First-principles data

η-carbide Nb3Cr3C by r2SCAN meta-GGA -> minimum niobium–carbon bond distance d_min 2.18 angstrom, closest Cr–Cr contact distance 2.46 angstrom
cubic Yb2RuH6 in Fm-3m, #225 by r2SCAN meta-GGA -> minimum ruthenium–hydrogen bond distance d_min 1.72 angstrom, minimum ytterbium–hydrogen bond distance d_min 2.52 angstrom
rhombohedral FeSbO2 in R-3m, #166 by r2SCAN+U -> minimum iron–oxygen bond distance d_min 2.09 angstrom, minimum antimony–oxygen bond distance d_min 2.18 angstrom
cubic caesium lead fluoride in Pm-3m, #221 by r2SCAN meta-GGA -> minimum lead–fluorine bond distance d_min 2.42 angstrom, minimum cesium–fluorine bond distance d_min 3.42 angstrom
Ag2TiTeO6 in R3 by r2SCAN meta-GGA -> minimum tellurium–oxygen bond distance d_min 1.92 angstrom, minimum titanium–oxygen bond distance d_min 1.93 angstrom, minimum silver–oxygen bond distance d_min 2.37 angstrom
Ba4Cu2Sc2O9 in Fmmm by r2SCAN meta-GGA -> minimum copper–oxygen bond distance d_min 1.80 angstrom, minimum scandium–oxygen bond distance d_min 2.06 angstrom, minimum barium–oxygen bond distance d_min 2.69 angstrom
rhombohedral TlSmS2 in R-3m, #166 by r2SCAN+rVV10 -> minimum samarium–sulfur bond distance d_min 2.81 angstrom, minimum thallium–sulfur bond distance d_min 3.22 angstrom
orthorhombic Ca3PN in Pnma, #62 by r2SCAN meta-GGA -> minimum calcium–nitrogen bond distance d_min 2.39 angstrom, minimum calcium–phosphorus bond distance d_min 2.93 angstrom
monoclinic SrCr(PO4)2 in C2/m, #12 by r2SCAN+U -> minimum phosphorus–oxygen bond distance d_min 1.51 angstrom, minimum chromium–oxygen bond distance d_min 1.83 angstrom, minimum strontium–oxygen bond distance d_min 2.58 angstrom
Ag2Zn2TeO6 in C2/m by r2SCAN meta-GGA -> minimum tellurium–oxygen bond distance d_min 1.91 angstrom, minimum zinc–oxygen bond distance d_min 2.08 angstrom, minimum silver–oxygen bond distance d_min 2.11 angstrom
monoclinic Ba2W3O10 in C2/m, #12 by r2SCAN+U -> minimum tungsten–oxygen bond distance d_min 1.79 angstrom, minimum barium–oxygen bond distance d_min 2.66 angstrom
InTeSe in P21/c by r2SCAN+rVV10 -> closest Se–Se contact distance 2.59 angstrom, minimum indium–selenium bond distance d_min 2.68 angstrom, minimum indium–tellurium bond distance d_min 2.77 angstrom
triclinic Tl2SiS3 in P-1, #2 by r2SCAN+rVV10 -> minimum silicon–sulfur bond distance d_min 2.08 angstrom, minimum thallium–sulfur bond distance d_min 2.98 angstrom
trigonal YCuZnP2 in P3m1, #156 by r2SCAN meta-GGA -> minimum copper–phosphorus bond distance d_min 2.38 angstrom, minimum zinc–phosphorus bond distance d_min 2.40 angstrom, minimum yttrium–phosphorus bond distance d_min 2.78 angstrom
monoclinic Sr2Bi2O2Se3 in C2/m, #12 by r2SCAN meta-GGA -> minimum bismuth–oxygen bond distance d_min 2.08 angstrom, minimum strontium–oxygen bond distance d_min 2.47 angstrom, minimum bismuth–selenium bond distance d_min 2.90 angstrom
rhombohedral Ca3ScRhO6 in R-3c, #167 by r2SCAN meta-GGA -> minimum rhodium–oxygen bond distance d_min 2.04 angstrom, minimum scandium–oxygen bond distance d_min 2.13 angstrom, minimum calcium–oxygen bond distance d_min 2.32 angstrom
triclinic Tl2Co(H2P2O7)2·2H2O in P-1, #2 by r2SCAN+U -> minimum hydrogen–oxygen bond distance d_min 0.98 angstrom, minimum phosphorus–oxygen bond distance d_min 1.50 angstrom, minimum cobalt–oxygen bond distance d_min 2.09 angstrom, minimum thallium–oxygen bond distance d_min 2.79 angstrom
alpha-Ca3Al2N4 by r2SCAN meta-GGA -> minimum aluminum–nitrogen bond distance d_min 1.82 angstrom, minimum calcium–nitrogen bond distance d_min 2.33 angstrom
trigonal V5S6 in P-31c, #163 by r2SCAN meta-GGA -> minimum vanadium–sulfur bond distance d_min 2.43 angstrom
trigonal Ba3Ge6O9N4 in P3, #143 by r2SCAN meta-GGA -> minimum germanium–oxygen bond distance d_min 1.72 angstrom, minimum germanium–nitrogen bond distance d_min 1.83 angstrom, minimum barium–oxygen bond distance d_min 2.70 angstrom
orthorhombic Rb2PtTe2 in Immm, #71 by r2SCAN+rVV10 -> minimum platinum–tellurium bond distance d_min 2.65 angstrom, minimum rubidium–tellurium bond distance d_min 3.61 angstrom
tetragonal KLiSe in P4/nmm, #129 by r2SCAN meta-GGA -> minimum lithium–selenium bond distance d_min 2.64 angstrom, minimum potassium–lithium bond distance d_min 3.32 angstrom
orthorhombic calcium scandium oxide in Cmcm, #63 by r2SCAN meta-GGA -> minimum scandium–oxygen bond distance d_min 2.03 angstrom, minimum calcium–oxygen bond distance d_min 2.28 angstrom
YAuGeS3 in Pnma by r2SCAN meta-GGA -> minimum gold–sulfur bond distance d_min 2.31 angstrom, minimum germanium–sulfur bond distance d_min 2.39 angstrom, minimum yttrium–sulfur bond distance d_min 2.74 angstrom
orthorhombic silicon diarsenide by r2SCAN+rVV10 -> minimum silicon–arsenic bond distance d_min 2.36 angstrom
orthorhombic yttrium manganate by r2SCAN+U -> minimum manganese–oxygen bond distance d_min 1.91 angstrom, minimum yttrium–oxygen bond distance d_min 2.25 angstrom
cubic AgMgCr4Se8 in F-43m, #216 by r2SCAN meta-GGA -> minimum chromium–selenium bond distance d_min 2.53 angstrom, minimum magnesium–selenium bond distance d_min 2.55 angstrom, minimum silver–selenium bond distance d_min 2.57 angstrom
monoclinic SrMgB2O5 in P2_1/c, #14 by r2SCAN meta-GGA -> minimum boron–oxygen bond distance d_min 1.35 angstrom, minimum magnesium–oxygen bond distance d_min 1.99 angstrom, minimum strontium–oxygen bond distance d_min 2.54 angstrom
rhombohedral Ga3AlO6 in R-3, #148 by r2SCAN meta-GGA -> minimum aluminum–oxygen bond distance d_min 1.87 angstrom, minimum gallium–oxygen bond distance d_min 1.91 angstrom
Cu3Au-type VPt3 by r2SCAN meta-GGA -> minimum vanadium–platinum bond distance d_min 2.76 angstrom
tetragonal Ag2InBS4 in I-4, #82 by r2SCAN meta-GGA -> minimum boron–sulfur bond distance d_min 1.94 angstrom, minimum indium–sulfur bond distance d_min 2.48 angstrom, minimum silver–sulfur bond distance d_min 2.52 angstrom
orthorhombic Sr4AlRuO8 in Cmmm, #65 by r2SCAN meta-GGA -> minimum aluminum–oxygen bond distance d_min 1.91 angstrom, minimum ruthenium–oxygen bond distance d_min 1.93 angstrom, minimum strontium–oxygen bond distance d_min 2.47 angstrom